Computed values

At the DFT (r2SCAN) level, Co1 Pt2 W1 (I4/mmm) (no spin) (remark: doubtful: it includes the strain energy of another functional's geometry) shows an energy relative to the ferromagnetic start of 174.9 meV per Co atom.
At the DFT (PBEsol) level, FePt3 (R-3m) shows a density of states within about 0.2 eV of the Fermi level of 0.990 states/eV per atom, a mean Fermi velocity of 4.392 10⁵ m/s, a spin polarisation near the Fermi level of 2.16 %, a shear modulus (Hill average) of 89.75 GPa, a Young's modulus (Hill average) of 241.2 GPa and an elastic constant C11 of 434.6 GPa.